DFT results

formula	method	Al-H distance in the product (new bond) [Å]	Mayer's bond order for the new aluminum-hydrogen bond in the reaction product	Al-F distance in the product (new bond) [Å]	Mayer's bond order for the new aluminum-fluorine bond in the reaction product	q_Hirshfeld(Al) in the product [e]
gas-phase ligand exchange AlHF2 + AlH3 → 2 AlH2F	ωB97X-D3(BJ)	1.58	0.96	1.66	1.08	0.61